Computed values

With GGA-PBEsol, we obtain for HfTiO4 (space group P21) an average nearest-neighbor distance around Ti (CN = 7) of 2.042 angstrom.